DFT results

hexagonal La2O3 (P-3m1), N on O's site next to N on O's site, charge +2, spin 1, on the O site with 6 La at a mean 2.73 Å and the O site with 4 La at a mean 2.39 Å, about Cs symmetry / HSE06 hybrid DFT (remark: such values missed their lab check; not corrected for spin contamination; values under 150 MHz may be the supercell's) / electron spin dipole-dipole part of the fine-structure parameter D: 19618 MHz / unsigned ZFS E value (electron spin dipolar term only): 97 MHz
α-Al$_2$O$_3$ (#167), Zn$_{Al}$-N$_{O}$ complex, q = 0, S = 1, approximate C1 symmetry / HSE06 hybrid DFT (remark: such values missed their lab check; not corrected for spin contamination) / electron spin dipole-dipole part of the fine-structure parameter D: 40541 MHz / unsigned ZFS E value (electron spin dipolar term only): 549 MHz
4H-SiC, P$_{Si}$-Mg$_{Si}$ complex, 4H phase, net charge +1, total spin 1, both on silicon k sites, approximate point group C1 / HSE06 hybrid DFT (remark: such values missed their lab check; not corrected for spin contamination; D's sign means little) / electron spin dipole-dipole part of the fine-structure parameter D: -1585 MHz / unsigned ZFS E value (electron spin dipolar term only): 477 MHz